compound  case  theory  remark  stable charge with the Fermi level at the CBM of 4H-SiC [e]
interstitial C near SiO$_2$ on the (0001) and (000-1) faces of 4H-SiC  2.1 Å into the amorphous SiO2 from interface 1, the Si face, (0001), of 4H-SiC against SiO2, bonded to 1 O at charge +2, bonded to 1 H + 1 O + 1 Si at charge -1  DFT-r2SCAN  one site in one model; shallow levels aren't counted; its rebonding leaves an atom further out short of a bond; the defect moves or rebonds away from this site; its depth differs with its charge  0.00